| compound | case | functional | remark | E_rel with respect to the lowest minimum located for this film [meV per cation] |
|---|---|---|---|---|
| freestanding (111)-oriented ZrO2 thin film 5 cation layers thick, cut from the ferroelectric orthorhombic Pca2_1 phase | polarization along c, HCl adsorbed on both sides, 1 per side per 46 Å² surface cell | r²SCAN+rVV10 | not checked against measurements; includes the effect of the field from its faces' net charge; it may have no barrier to the lower form; only metastable | 16 |